monolayer MgAl<sub>2</sub>Se<sub>4</sub> stacked on monolayer Bi<sub>2</sub>Se<sub>3</sub> was studied in HSE06 with a spin-orbit shift (remark: unreliable, as it has next to no gap), where its calculated lower sheet's gap equals 0.792 eV and its calculated upper sheet's gap equals 2.101 eV.